Calculations on Ga5Al6 (space group C2/m) with r²SCAN yield an electrons per atom (filled shells, Ga 4s) of 1.2, a band centre from the Fermi level (filled shells, Ga 4s) of -5.70 eV, an electrons per atom (filled shells, Ga 4p) of 2.0, a band centre from the Fermi level (filled shells, Ga 4p) of -4.34 eV, an electrons per atom (filled shells, Al 3p) of 1.9 and a band centre from the Fermi level (filled shells, Al 3p) of -4.44 eV.

Calculations on K3HoBi2Se6 (space group C2/m) with r2SCAN+rVV10 yield a mean electron effective mass of 0.51 electron masses.

With r²SCAN, we obtain for CoNi2Pt3 (space group Cmmm) a formation energy of -0.13 eV per atom.

Calculations on CaGdPt2 (space group P4/mmm) with r²SCAN yield a net magnetic moment of 0.00 μB per atom.

Calculations on CsLiSeO4 (space group P31c) with HSE yield a theoretical least direct gap of 6.15 eV and a theoretical band gap with spin-orbit coupling of 6.14 eV.

Calculations on Mg2FeTaO6 (space group R3) with HSE yield a theoretical band gap of 4.01 eV.

With r²SCAN, we obtain for Y2O2(CO3) (space group Ama2) an electron mass (along b) of 0.87 m_e, an electron mass (along c) of 0.89 m_e and an electron mass (along a) of 2.6 m_e.

Calculations on Y3IrAl3Ge2 (space group P-62m) with r²SCAN yield a formation energy of -0.98 eV per atom.

With r²SCAN, we obtain for WCoP (space group P2_1/m) a formation energy of -0.35 eV per atom.

With r²SCAN, we obtain for Mg2Am3Sb3O14 (space group R-3m) a theoretical least direct gap of 0.65 eV and a theoretical band gap with spin-orbit coupling of 0.34 eV.

Calculations on SrMoF7 (space group P2_1) with r2SCAN+U shifted to the HSE06 gap yield a theoretical onset above band gap of 0.05 eV, an onset of direct absorption at 10 per μm of 5.10 eV, a direct absorption at 589 nm of 0.00 per μm and an efficiency of an ideal solar cell 0.5 μm thick by direct absorption of 3.4 %.

With r²SCAN, we obtain for Ni3PtSi4 (space group P21/m) a states at the Fermi level per eV per atom of its element (Ni 3d) of 0.30, a states at the Fermi level per eV per atom of its element (Pt 5d) of 0.16 and a states at the Fermi level per eV per atom of its element (Si 3p) of 0.19.